{"compound": "Lu3HfCu4Sn4", "space_group": "P-43m", "method": "r2SCAN", "phonon-limited resistivity at 300 K along the best direction in r2SCAN [μΩ cm]": 19.84, "ratio of the highest to the lowest resistivity by direction in r2SCAN": 1.00, "phonon-limited resistivity at 77 K by Ziman's formula in r2SCAN [μΩ cm]": 3.47, "rise of the phonon-limited resistivity with temperature at 300 K in r2SCAN [% per K]": 0.354, "Drude lifetime of the electrons at 300 K in r2SCAN [fs]": 24.6, "plasma energy in r2SCAN [eV]": 3.17}
{"compound": "Ni5Be4Si2", "space_group": "P-3m1", "method": "r2SCAN", "phonon-limited resistivity at 300 K along the best direction in r2SCAN [μΩ cm]": 10.09, "ratio of the highest to the lowest resistivity by direction in r2SCAN": 1.22, "phonon-limited resistivity at 77 K by Ziman's formula in r2SCAN [μΩ cm]": 0.91, "rise of the phonon-limited resistivity with temperature at 300 K [% per K]": 0.434, "Drude lifetime of the electrons at 300 K in r2SCAN [fs]": 16.4, "plasma energy in r2SCAN [eV]": 5.26}
{"compound": "TiNb3", "space_group": "Immm", "method": "r2SCAN", "phonon-limited resistivity at 300 K along the best direction in r2SCAN [μΩ cm]": 35.13, "ratio of the highest to the lowest resistivity by direction in r2SCAN": 1.78, "phonon-limited resistivity at 77 K by Ziman's formula in r2SCAN [μΩ cm]": 8.10, "rise of the phonon-limited resistivity with temperature at 300 K in r2SCAN [% per K]": 0.354, "Drude lifetime of the electrons at 300 K in r2SCAN [fs]": 2.8, "plasma energy in r2SCAN [eV]": 6.10}
{"compound": "ScGa2", "space_group": "Cmcm", "method": "r2SCAN", "phonon-limited resistivity at 300 K along the best direction in r2SCAN [μΩ cm]": 20.94, "ratio of the highest to the lowest resistivity by direction in r2SCAN": 2.05, "phonon-limited resistivity at 77 K by Ziman's formula in r2SCAN [μΩ cm]": 4.20, "rise of the phonon-limited resistivity with temperature at 300 K in r2SCAN [% per K]": 0.362, "Drude lifetime of the electrons at 300 K in r2SCAN [fs]": 9.7, "plasma energy in r2SCAN [eV]": 4.37}
{"compound": "KCo2Al8Si", "space_group": "Cmmm", "method": "r2SCAN", "phonon-limited resistivity at 300 K along the best direction in r2SCAN [μΩ cm]": 7.62, "ratio of the highest to the lowest resistivity by direction in r2SCAN": 2.61, "phonon-limited resistivity at 77 K by Ziman's formula in r2SCAN [μΩ cm]": 1.09, "rise of the phonon-limited resistivity with temperature at 300 K in r2SCAN [% per K]": 0.406, "Drude lifetime of the electrons at 300 K in r2SCAN [fs]": 36.4, "plasma energy in r2SCAN [eV]": 3.31}
{"compound": "Li2PdAg2", "space_group": "I4/mmm", "method": "r2SCAN", "phonon-limited resistivity at 300 K along the best direction in r2SCAN [μΩ cm]": 4.53}
{"compound": "LaZn2Si2", "space_group": "I4/mmm", "method": "r2SCAN", "phonon-limited resistivity at 300 K along the best direction in r2SCAN [μΩ cm]": 12.50, "ratio of the highest to the lowest resistivity by direction in r2SCAN": 2.48, "phonon-limited resistivity at 77 K by Ziman's formula in r2SCAN [μΩ cm]": 3.36, "rise of the phonon-limited resistivity with temperature at 300 K in r2SCAN [% per K]": 0.367, "Drude lifetime of the electrons at 300 K in r2SCAN [fs]": 8.4, "plasma energy in r2SCAN [eV]": 5.31}
{"compound": "ordered ScIn0.5Ga0.5HfN", "space_group": "P3m1", "method": "r2SCAN", "phonon-limited resistivity at 300 K along the best direction in r2SCAN [μΩ cm]": 11.42, "ratio of the highest to the lowest resistivity by direction in r2SCAN": 31.99, "phonon-limited resistivity at 77 K by Ziman's formula in r2SCAN [μΩ cm]": 2.37, "rise of the phonon-limited resistivity with temperature at 300 K in r2SCAN [% per K]": 0.395, "Drude lifetime of the electrons at 300 K in r2SCAN [fs]": 18.9, "plasma energy in r2SCAN [eV]": 3.91}
{"compound": "Ni2CuAl", "space_group": "I4/mmm", "method": "r2SCAN", "phonon-limited resistivity at 300 K along the best direction in r2SCAN [μΩ cm]": 2.69, "ratio of the highest to the lowest resistivity by direction in r2SCAN": 2.15, "phonon-limited resistivity at 77 K by Ziman's formula in r2SCAN [μΩ cm]": 0.57, "rise of the phonon-limited resistivity with temperature at 300 K in r2SCAN [% per K]": 0.373, "Drude lifetime of the electrons at 300 K in r2SCAN [fs]": 30.9, "plasma energy in r2SCAN [eV]": 6.15}
{"compound": "V6ON5", "space_group": "P-62m", "method": "r2SCAN", "phonon-limited resistivity at 300 K along the best direction in r2SCAN [μΩ cm]": 11.21, "ratio of the highest to the lowest resistivity by direction in r2SCAN": 1.06, "phonon-limited resistivity at 77 K by Ziman's formula in r2SCAN [μΩ cm]": 0.31, "rise of the phonon-limited resistivity with temperature at 300 K in r2SCAN [% per K]": 0.511, "Drude lifetime of the electrons at 300 K in r2SCAN [fs]": 57.6, "plasma energy in r2SCAN [eV]": 2.70}
{"compound": "Sc2NH2", "space_group": "P-3m1", "method": "r2SCAN", "phonon-limited resistivity at 300 K along the best direction in r2SCAN [μΩ cm]": 23.19, "ratio of the highest to the lowest resistivity by direction in r2SCAN": 1.16, "phonon-limited resistivity at 77 K by Ziman's formula in r2SCAN [μΩ cm]": 1.39, "rise of the phonon-limited resistivity with temperature at 300 K in r2SCAN [% per K]": 0.468, "Drude lifetime of the electrons at 300 K in r2SCAN [fs]": 12.6, "plasma energy in r2SCAN [eV]": 3.90}
{"compound": "YZn10Al2", "space_group": "Fmmm", "method": "r2SCAN", "phonon-limited resistivity at 300 K along the best direction in r2SCAN [μΩ cm]": 14.24}